Simulation summary

Mn2OCl2 (space group I4/mmm) was studied in r²SCAN+U, where its mass density equals 3.30 g/cm^3 and its energy relative to competing phases equals 120 meV per atom.
SnMgN2 (space group Pmc21) was studied in DFT-r2SCAN, where its average volume per atom equals 13.9 Å³ per atom.
Within DFT-HSE06, IrSeI (space group P3m1) is found to have a calculated direct band gap of 1.55 eV.
Within DFT-r2SCAN, Os3HgO9 (space group P6/mmm) is found to have an average volume per atom of 13.1 Å³ per atom.
Within r²SCAN+rVV10, PtO2 (space group P-31m) (spin-unpolarized) is found to have an average volume per atom of 10.6 Å³ per atom.
Within r²SCAN+rVV10, PtHg2F6 (space group R-3) is found to have an E_f of -1.48 eV per atom.
Within r²SCAN+rVV10, Gd8O8Br3 (space group C2/m) is found to have an average volume per atom of 19.8 Å³ per atom.
MnLi2N2 (space group I-42d) was studied in DFT-r2SCAN, where its mass density equals 3.18 g/cm^3, its cohesive energy equals 3.78 eV per atom and its density of states at the Fermi energy equals 0.245 per eV per atom.
Ag2KI3 (space group P21/m) was studied in HSEsol, where its average volume per atom equals 39.1 Å³ per atom.
BaCuF4 (space group Cmc21) was studied in DFT-HSE06, where its calculated energy band gap equals 4.44 eV.
Within r²SCAN+rVV10, perovskite RuYO3 is found to have a maximum altermagnetic splitting ΔE_max of 0.10 eV, an avg. altermagnetic splitting ΔE_avg of 0.016 eV and an energy by which the lowest altermagnetic ordering is favored over its best non-AM competitor of 2.7 meV per magnetic atom.
Within AFQMC on cohesion (against r²SCAN), AlAsO4 (space group C2221) is found to have an AFQMC correction to the cohesive energy of 0.03 eV per atom.
CeKSe4 (space group P4/nbm) was studied in DFT-r2SCAN, where its net magnetic moment μ equals 0.17 Bohr magnetons per atom.
Sc3Si2 (space group Pnma) (spin-unpolarized) was studied in DFT-PBE, where its E_f equals -0.63 eV per atom.
Within r²SCAN+rVV10, Cd4RbAs3 (space group P4/mmm) is found to have a net magnetic moment μ of 0.00 Bohr magnetons per atom.
BiPbO2F (space group P21/m) was studied in an optimally tuned hybrid (PBE-based), where its tuned amount of Fock exchange in the short range equals 18.1 % and its spread of the Wannier function used for tuning equals 2.87 Å².
Within DFT-r2SCAN, MnLaPO (space group P4/nmm) is found to have an E_f of -2.23 eV per atom.
Within r²SCAN+U, MgLi2SiO4 (space group Imma) is found to have a net magnetic moment μ of 0.00 Bohr magnetons per atom.
rock-salt BaO was studied in DFT-r2SCAN, where its mass density equals 5.97 g/cm^3 and its cohesive energy equals 5.20 eV per atom. In the lab, it shows a density of 6.001 g/cm³ (rock salt, 296 K, X-ray density) and a cohesive energy of 241 kcal/mol (298 K).
FeCsI3 (space group P63/mmc) was studied in r²SCAN+rVV10, where its E_f equals -0.93 eV per atom.
Within r²SCAN+rVV10, CrO2F2 (space group Fdd2) is found to have a net magnetic moment μ of 0.00 Bohr magnetons per atom.
Within r²SCANh, AuKO2 (space group Pmmm) is found to have a calculated direct band gap of 3.02 eV and a mass density of 7.07 g/cm^3. Experimentally, it has a density of 7.06 g/cm³ (X-ray powder diffraction).
NiLa5Se4 (space group R-3m) was studied in r²SCAN+rVV10, where its E_f equals -1.83 eV per atom.
FeMnSi2 (space group P21) was studied in DFT-r2SCAN, where its E_f equals -0.29 eV per atom.